{"formula": "As2HfNi", "case": "(001) slab, about 13 Å thick (on the ordered crystal's own axes)", "xc": "r²SCAN", "density of states within about 0.2 eV of the Fermi level [states/eV per atom]": 0.523}
{"formula": "B2CoLaRu", "sg": "I-4m2, #119", "case": "(100) face, 5.6 Å film", "xc": "GGA-PBEsol", "density of states within about 0.2 eV of the Fermi level [states/eV per atom]": 0.629}
{"formula": "GaY3Zn2", "sg": "P-3m1, #164", "case": "(10-10) face, 8.6 Å film", "xc": "GGA-PBEsol", "density of states within about 0.2 eV of the Fermi level [states/eV per atom]": 1.076}
{"formula": "GdCu2Ge2", "sg": "I4/mmm", "case": "(100) surface, 4.0 Å film", "xc": "HSE03", "remark": "doubtful", "density of states within about 0.2 eV of the Fermi level [states/eV per atom]": 0.275}
{"formula": "layered perovskite O4Sr2V", "xc": "r²SCAN+rVV10", "density of states within about 0.2 eV of the Fermi level [states/eV per atom]": 0.281, "spin polarisation near the Fermi level [%]": 96.73, "largest spin moment on one atom [μB]": 0.856}
{"formula": "RhTa", "sg": "P4/mmm, #123", "case": "(101) face, 13.7 Å film", "xc": "DFT-LDA", "density of states within about 0.2 eV of the Fermi level [states/eV per atom]": 0.686}
{"formula": "Ag2BaIn4Pd", "sg": "R-3m, #166", "case": "(10-10) face, 4.0 Å film", "xc": "r²SCAN", "density of states within about 0.2 eV of the Fermi level [states/eV per atom]": 0.640}
{"formula": "RuSn2", "sg": "I4/mcm, #140", "case": "(100) face, 15.9 Å film", "xc": "HSE", "density of states within about 0.2 eV of the Fermi level [states/eV per atom]": 0.519}
{"formula": "Sc3Pd2Zn", "case": "(110) film, about 9 Å thick, with Ni for the outermost Pd", "xc": "r²SCAN", "density of states within about 0.2 eV of the Fermi level [states/eV per atom]": 0.725}
{"formula": "CuPd3", "sg": "P6_3/mmc, #194", "case": "(0001) face, 6.7 Å film", "xc": "r²SCAN", "remark": "doubtful", "density of states within about 0.2 eV of the Fermi level [states/eV per atom]": 1.354}
{"formula": "Au2BaGaGe", "sg": "P4/nmm, #129", "case": "(100) face, 4.6 Å film", "xc": "HSE", "remark": "doubtful", "density of states within about 0.2 eV of the Fermi level [states/eV per atom]": 0.331}
{"formula": "CaIn2Pd4", "case": "(100) slab, about 8 Å thick (on the ordered crystal's own axes), with Tl for the outermost In", "xc": "GGA-PBEsol", "remark": "doubtful", "density of states within about 0.2 eV of the Fermi level [states/eV per atom]": 0.467}
{"formula": "BaAgZn2", "sg": "R3m", "case": "(11-20) surface, 4.5 Å film", "xc": "r²SCAN+SOC", "density of states within about 0.2 eV of the Fermi level [states/eV per atom]": 0.897}
{"formula": "MoNb2Ni", "sg": "P4/mmm, #123", "xc": "vdW-DF-C09", "density of states within about 0.2 eV of the Fermi level [states/eV per atom]": 1.004, "mean Fermi velocity [10⁵ m/s]": 3.125}
{"formula": "Au2GeSb", "sg": "R-3m, #166", "xc": "SCAN+rVV10", "density of states within about 0.2 eV of the Fermi level [states/eV per atom]": 0.404, "mean Fermi velocity [10⁵ m/s]": 10.83}
{"formula": "Heusler Ni2SnZr", "case": "(110) face, 4.4 Å film", "xc": "r²SCAN", "density of states within about 0.2 eV of the Fermi level [states/eV per atom]": 0.814}
{"formula": "CoFeSi", "sg": "P-62m, #189", "case": "(10-10) face, 5.1 Å film", "xc": "GGA-PBEsol", "density of states within about 0.2 eV of the Fermi level [states/eV per atom]": 1.266, "spin polarisation near the Fermi level [%]": -64.39, "largest spin moment on one atom [μB]": 2.330}
{"formula": "Pd2ScY", "sg": "P4/mmm, #123", "case": "(110) face, 7.1 Å film", "xc": "GGA-PBEsol", "remark": "doubtful", "density of states within about 0.2 eV of the Fermi level [states/eV per atom]": 0.588}
{"formula": "Ti5Co4Cu", "sg": "P4/mmm", "case": "(110) surface, 6.2 Å film", "xc": "r²SCAN", "remark": "doubtful", "density of states within about 0.2 eV of the Fermi level [states/eV per atom]": 0.559, "largest spin moment on one atom [μB]": 1.410, "spin polarisation near the Fermi level [%]": 2.38}
{"formula": "Y3Sc2", "case": "(001) film, about 8 Å thick ({11-21} on the underlying hexagonal axes)", "xc": "r²SCAN-L", "density of states within about 0.2 eV of the Fermi level [states/eV per atom]": 1.944}
{"formula": "tetrataenite (FeNi)", "case": "(110) face, 8.7 Å film", "xc": "optB86b-vdW", "density of states within about 0.2 eV of the Fermi level [states/eV per atom]": 0.892, "spin polarisation near the Fermi level [%]": -60.99, "largest spin moment on one atom [μB]": 2.899}
{"formula": "As", "sg": "P-3m1, #164", "xc": "HSE06+D3(BJ)", "density of states within about 0.2 eV of the Fermi level [states/eV per atom]": 0.074}
{"formula": "HfZrV2Se8", "sg": "C2/m", "case": "sheet, 1 layer", "xc": "rVV10", "density of states within about 0.2 eV of the Fermi level [states/eV per atom]": 0.481, "spin polarisation near the Fermi level [%]": 78.70, "largest spin moment on one atom [μB]": 1.247}
{"formula": "AgAu2Mg4Rh", "sg": "R-3m, #166", "case": "(11-20) face, 6.8 Å film", "xc": "optPBE-vdW", "remark": "doubtful", "density of states within about 0.2 eV of the Fermi level [states/eV per atom]": 0.396}
{"formula": "BaCa3Pd", "case": "(10-10) film, about 14 Å thick (on the ordered crystal's own axes), with La for the outermost Ba", "xc": "HISS", "density of states within about 0.2 eV of the Fermi level [states/eV per atom]": 0.890}
{"formula": "Au3GeSc4", "sg": "R-3m, #166", "case": "(10-10) face, 5.5 Å film", "xc": "GGA-PBEsol", "density of states within about 0.2 eV of the Fermi level [states/eV per atom]": 0.749}
{"formula": "AsLaORu", "sg": "P4/nmm, #129", "xc": "r²SCAN", "density of states within about 0.2 eV of the Fermi level [states/eV per atom]": 0.253}
{"formula": "Au7Pd5", "sg": "C2/m, #12", "case": "(100) face, 19.3 Å film", "xc": "r²SCAN", "density of states within about 0.2 eV of the Fermi level [states/eV per atom]": 0.490}
{"formula": "Co3Ga", "case": "(100) film, about 7 Å thick", "xc": "r²SCAN", "density of states within about 0.2 eV of the Fermi level [states/eV per atom]": 0.519, "spin polarisation near the Fermi level [%]": -36.04, "largest spin moment on one atom [μB]": 1.934}
{"formula": "AuPd3Zn", "sg": "C2/c, #15", "case": "(001) face, 6.8 Å film", "xc": "r²SCAN", "density of states within about 0.2 eV of the Fermi level [states/eV per atom]": 0.595}
{"formula": "Co4Mn", "sg": "I4/m, #87", "xc": "r²SCAN", "density of states within about 0.2 eV of the Fermi level [states/eV per atom]": 0.673, "spin polarisation near the Fermi level [%]": -57.76, "largest spin moment on one atom [μB]": 3.490}
{"formula": "HfSe2TaTe2", "sg": "Cm, #8", "case": "2D sheet, 3 layers", "xc": "r²SCAN+D3(BJ)", "density of states within about 0.2 eV of the Fermi level [states/eV per atom]": 0.452}